Calculated properties

DFT-PBEsol gives antiperovskite Ca3PbO (space group Pm-3m) (at 2 GPa) a lowest optical phonon at the zone centre (negative if imaginary) of 99.05 cm⁻¹.